Computed values

We ran PET-OMAD-S (machine-learned potential) on Ag5In4 [P-1, No. 2] (remark: doubtful) and found that its isotropic shear modulus μ (Hill approximation) is 12.48 GPa, its polycrystalline Young's modulus (Hill) is 35.44 GPa, its polycrystalline Poisson's ratio ν (Hill average) is 0.420, its longitudinal acoustic velocity (polycrystalline average) is 3.066 km s⁻¹, its S-wave velocity of the polycrystalline material is 1.141 km s⁻¹ and its Debye temperature ΘD from the average sound velocity is 144.0 K.